Calculated properties

Within MACE-MPA-0+D3(BJ) (machine-learned potential), NiAs-type beryllium sulfide is found to have an energy difference ΔE with respect to the wurtzite phase of 480.9 meV per atom. Within RPA@r²SCAN, beryllium telluride (BeTe) (F-43m, no. 216) is found to have an energy difference ΔE with respect to the wurtzite phase of -4.03 meV per atom. NiAs-type magnesium selenide was studied in DFT-LDA (remark: doubtful: it includes the strain energy of another functional's geometry), where its energy difference ΔE with respect to the wurtzite phase equals -40.03 meV per atom. B1 aluminum nitride was studied in MEAM (force field), where its energy difference ΔE with respect to the wurtzite phase equals 66.22 meV per atom. wurtzite cadmium oxide (Cmc2₁ starting structure) was studied in r²SCAN, where its energy difference ΔE with respect to the wurtzite phase equals 0.000 meV per atom. Within PET-MAD-S 1.6 (machine-learned potential), B1 lanthanum nitride (remark: doubtful) is found to have an energy difference ΔE with respect to the wurtzite phase of -76.99 meV per atom. gallium nitride (GaN) (P42/mnm, no. 136) was studied in Stillinger-Weber (force field), where its energy difference ΔE with respect to the wurtzite phase equals 226.1 meV per atom.